Simulation summary

1. low quartz (silica), copper atom occupying a silicon lattice site (CuSi), charge -1, spin 1, about C2 symmetry, nucleus: Cu with 4 O at 1.81 to 1.82 Å, part of the defect and with the most spin: hybrid DFT (HSE06) (remark: transition-metal guests' couplings missed their lab check; much of the isotropic part may be the PAW potential's error; the orbital term is left out, and may be large) smallest-magnitude principal value of the ⁶³Cu hyperfine tensor -151 MHz, intermediate-magnitude principal value of the ⁶³Cu hyperfine tensor -290 MHz, ⁶³Cu principal hyperfine coupling constant (largest in magnitude) -308 MHz, A_iso^core(⁶³Cu) -170 MHz